Simulation summary

ωB97M-V//ωB97X-D3(BJ) gives the gas-phase dissociation GeHI3⁺ (rearranged) → GeHI2 + I⁺ (remark: not checked against measurements) a dissociation energy at 0 K of 3.57 eV.
ωB97M-V//ωB97X-D3(BJ) predicts that the gas-phase dissociation YH(NHMe)2⁻ → YH(NHMe) + NHMe⁻ (remark: not checked against measurements) has a dissociation energy at 0 K of 3.86 eV.
ωB97M-V//ωB97X-D3(BJ) predicts that the dissociation of WOF₄⁻ into WF₄ and O⁻ in the gas phase (remark: not checked against measurements) has a dissociation energy at 0 K of 7.90 eV.
ωB97M-V//ωB97X-D3(BJ) gives the gas-phase dissociation Zr(MeCp)2(OMe)⁺ → Zr(MeCp)2⁺ + OCH3 (remark: not checked against measurements) a dissociation energy at 0 K of 4.40 eV.
ωB97M-V//ωB97X-D3(BJ) predicts that the gas-phase dissociation AsCl2(NEtMe)⁺ → AsCl2⁺ + NEtMe (remark: not checked against measurements; the ion is at best metastable) has a dissociation energy at 0 K of 2.82 eV.
ωB97M-V//ωB97X-D3(BJ) predicts that the gas-phase dissociation CH2FCN⁻ (much stretched) → CH2CN⁻ + F (parent molecule: fluoroacetonitrile) (remark: not checked against measurements) has a dissociation energy at 0 K of 2.68 eV.
ωB97M-V//ωB97X-D3(BJ) gives the gas-phase dissociation SH(NEt2)⁻ (in loosely held pieces) → S(NEt2) + H⁻ (remark: not checked against measurements) a dissociation energy at 0 K of 2.33 eV.
ωB97M-V//ωB97X-D3(BJ) gives the gas-phase dissociation i-C3F7I⁺ → CF3CFICF2⁺ + F (parent molecule: heptafluoro-2-iodopropane) (remark: not checked against measurements) a dissociation energy at 0 K of 3.31 eV.
ωB97M-V//ωB97X-D3(BJ) gives the gas-phase dissociation ZnMe(SH)⁺ → ZnMe + SH⁺ (remark: not checked against measurements) a dissociation energy at 0 K of 4.78 eV.
ωB97M-V//ωB97X-D3(BJ) gives the gas-phase dissociation InMe(OH)⁻ → InMe + OH⁻ (remark: not checked against measurements) a dissociation energy at 0 K of 2.38 eV.
ωB97M-V//ωB97X-D3(BJ) gives rearranged ScH₃⁺ → ScH₂⁺ + H (gas phase) (remark: not checked against measurements; a ground state's spin is unsure) a dissociation energy at 0 K of 2.43 eV.
ωB97M-V//ωB97X-D3(BJ) predicts that the dissociation of CoBr(CO)⁻ into Co(CO) and Br⁻ in the gas phase (remark: not checked against measurements; unsure, as CCSD(T) disagrees; spin-contaminated) has a dissociation energy at 0 K of 2.53 eV.
ωB97M-V//ωB97X-D3(BJ) gives the dissociation of gaseous SiS₂⁺ into SiS and S⁺ (remark: not checked against measurements) a dissociation energy at 0 K of 3.52 eV.
ωB97M-V//ωB97X-D3(BJ) gives [La(OH)]⁻ → OH + La⁻ (gas phase) (remark: not checked against measurements; an atom's spin-orbit lowering may be too small) a dissociation energy at 0 K of 5.51 eV.
ωB97M-V//ωB97X-D3(BJ) gives the gas-phase dissociation InMe2(iBu)⁺ → InMe2⁺ + iBu (remark: not checked against measurements) a dissociation energy at 0 K of 0.85 eV.
ωB97M-V//ωB97X-D3(BJ) gives the gas-phase dissociation GaMe3(OH2)⁺ → GaMe3⁺ + H2O (remark: not checked against measurements) a dissociation energy at 0 K of 1.04 eV.